Simulation summary

harmonic transition-state theory on RPBE//rev-vdW-DF2 predicts that the reaction AlH(CH3)2I* + Cu* → Al(CH3)2I* + CuH* on Al/Cu-terminated θ-CuAl2(101) (remark: an adsorbate has partly split; further bonds break past the saddle) has a log10 of the backward rate constant in site⁻¹ s⁻¹ at 300 °C and unit coverages of 11.2.

r2SCAN predicts that the F-for-O substitution in amorphous Ga-Zn oxide with 1 Ga to every 5 Zn (mean over sites) (remark: a learned potential made the glass; not checked against measurements; a lower hop is often missed; one hop doesn't show how mobile it is) has a lowest single-hop migration barrier of F, charge +1 of 1.30 eV.

B3LYP-D4/C-PCM gives the wet-etch intermediate for aqueous cleavage of the Si-N bond in Si(OH)3-NHSiF3, a cluster representing silicon nitride, by OH⁻ (3 further explicit waters, etchant at 1 mol/L, associative path; at this point: adduct) a d(Si–N) for the bond to the leaving group of 1.845 Å.

B3LYP-D4/C-PCM with no outer waters gives aqueous-phase [Sb(C4H4O6)(OH)4]− (octahedral, singlet, ligand bound by 1 alcohol O and 1 carboxyl O, protonated at alcohol O and carboxyl O; ligand, in any protonation state: L-tartrate) a bond length r(O-H) at the H bearing the most positive charge of 0.985 Å, a zero-point energy (ZPE) of 384.2 kJ mol⁻¹ and a coordination number of Sb of 6.

PBEsol + non-self-consistent spin-orbit coupling on rescaled r²SCAN geometries gives triniobium aluminide [No. 223] (remark: not checked against measurements) a bulk Sharvin conductance per unit area in the [1-10] direction at 300 K of 0.935 ×10¹⁵ S/m².

r2SCAN gives a Ga atom (with a share of the trapped electrons; neighbours O at 1.91, 2.01, 2.09 and 2.29 Å; nearest metal Ga at 2.92 Å; 1.55 Å from the defect) at an O vacancy (charge 0; the missing O was bonded to 2 In and 2 Ga; nearest metals Ga at 1.6 Å, In at 2.1 Å, Ga at 2.2 Å, In at 2.4 Å and Ga at 3.4 Å) in amorphous indium gallium oxide with an atomic In:Ga ratio of 2:1 (remark: not checked against measurements; a learned potential made the glass; the structure isn't a minimum in HSE06; with the core hole its sign may differ) a Ga 1s XPS binding energy shift (initial-state approximation) referenced to the mean of all Ga sites in the defect-free film of 0.22 eV and an initial-state Ga 1s core-level binding energy shift relative to the same atom in the defect-free structure of 0.23 eV.

a collision-limit estimate on ωB97M(2)//PBE0-D3(BJ) predicts that the gas-phase reaction MnCp(CO)2(NCMe) → MnCp(CO)(NCMe) + CO (NCMe: acetonitrile) (remark: not checked against measurements; far from the other functionals) has a log10 of an upper bound on the high-pressure rate constant in s⁻¹ at 200 °C of -10.1 and a log10 of an upper bound on the high-pressure rate constant in s⁻¹ at 400 °C of -1.4.

DD-PBE0 on HSE06 geometries gives O-site C adjacent to Hf-site W in ordered Hf0.5Zr0.5O2 [No. 7] (polar orthorhombic phase, Hf and Zr in alternate (001) planes, charge -1, spin 1/2, on the O site with 1 Hf and 2 Zr at a mean 2.11 Å, about C1 symmetry, nucleus: Zr with 6 O at 2.05 to 2.25 Å and 1 C at 2.22 Å, 3.17 Å from the atom with the most spin) (remark: hardly checked against measurements for such a metal; the isotropic part lacks core polarization) an anisotropic component (A∥ − A_iso)/2 of the ⁹¹Zr hyperfine tensor of 1.10 MHz.

r²SCAN on HSE06 geometries gives Si-site Zr adjacent to Cu at an interstitial site in alpha-quartz silica (charge 0, spin 1/2, about C1 symmetry, nucleus: O with 2 Si at 1.63 to 1.64 Å and 1 Cu at 2.19 Å, 2.19 Å from the atom with the most spin) (remark: this charge is never the stable one) a ¹⁷O quadrupole coupling constant of -4.88 MHz and a net unpaired spin inside the atomic Voronoi polyhedron of 0.021 electrons.

PBEsol predicts that Ge diffusion along the (10-11)[1-210] symmetric tilt grain boundary in hcp Ru (remark: the same calculation in r2SCAN missed its lab check) has an activation enthalpy of diffusion in the [1-210] direction, including any defect formation enthalpy of 4.01 eV, an activation enthalpy of diffusion in the [10-1-2] direction, including any defect formation enthalpy of 4.70 eV, a minimum activation energy over directions, referenced to bulk diffusion of -0.73 eV and a Q_gb − Q_v + E_seg (minimum over directions, E_seg < 0 for segregation) of -1.45 eV.

HSE06 on r²SCAN geometries predicts that an O atom (neighbours Ga at 1.83 Å (which has 3 O), Zn at 1.95 Å (4 O), Zn at 2.09 Å (4 O), In at 2.39 Å (5 O); 2.63 Å from the defect) at an O vacancy with one H 4.0 Å away (charge 0; as H on metal; the missing O was bonded to 2 In and 2 Zn; the metals nearest to the vacant site are Ga at 1.8 Å, In at 2.0 Å, Zn at 2.1 Å, Zn at 2.8 Å and Zn at 3.3 Å) in amorphous In-Ga-Zn-O (In:Ga:Zn = 1:1:2) (remark: not checked against measurements; a learned potential made the glass; this form is never the stable one in HSE06) has a ¹⁷O a_iso of -72.0 MHz, a ¹⁷O HFC tensor principal value of least magnitude of -51.0 MHz, a principal ¹⁷O hyperfine coupling constant of intermediate magnitude of -52.0 MHz and a ¹⁷O hyperfine tensor eigenvalue of greatest magnitude of -112 MHz.

LC-ωPBE-D3(BJ)/SMD//B3LYP-D4 predicts that the aqueous cleavage of the Si-N bond of Si(NHSiH3)(NH2)2-NHSiH3 (a cluster model of silicon nitride) by two HF (3 further explicit waters, etchant at 1 mol/L, its parts already together, associative path) (remark: this method missed its lab check) has a free energy of the product complex with respect to the isolated reactants at 25 °C of -119.6 kJ mol⁻¹.

rev-vdW-DF2 gives SiCl3 adsorbed on Ni-terminated δ-Ni2Si(100) (axes b < a < c) precovered with 3.8 SiCl per nm² (1.05 nm² cell) a net QTAIM charge on the adsorbate of -0.11 e, a Δφ on adsorption of 0.18 eV and a highest harmonic vibrational frequency of the adsorbate of 516 cm⁻¹.

r2SCAN predicts that an O atom (bonded to 3 In and 1 Zn; 2.79 Å from the defect) at an O vacancy holding one H (charge +1; as H on metal; the missing O was bonded to 3 In; nearest metals In at 1.9 Å, In at 2.3 Å, In at 2.6 Å, Zn at 3.3 Å and Zn at 3.3 Å) in amorphous indium zinc oxide with an atomic In:Zn ratio of 1:1 (remark: not checked against measurements; a learned potential made the glass; includes a lasting rearrangement of the glass; without the cell's charged background, about 0.2 eV higher per unit of positive charge; with the core hole its sign may differ) has an O 1s XPS binding energy shift (initial-state approximation) referenced to the mean of all O sites in the defect-free film of 0.11 eV and an initial-state O 1s core-level binding energy shift relative to the same atom in the defect-free structure of -0.03 eV.

optB86b-vdW on r²SCAN geometries predicts that Ti-site Cr in titanium monosilicide [No. 62] (remark: not checked against measurements) has a dissolution energy of Cr with elemental bulk Cr and Ti as reference states of 1.83 eV.

HSE06 predicts that interstitial O near the Si(110)/SiO2 interface (1.2 Å into the Si from interface 2, bonded to 2 Si at charge 0, bonded to 2 Si at charge -2, Fermi level at the VBM of Si, against O2 molecules) (remark: one site in one model; its rebonding leaves an atom further out short of a bond; not checked against measurements) has a defect formation energy in charge state -2 of 1.38 eV.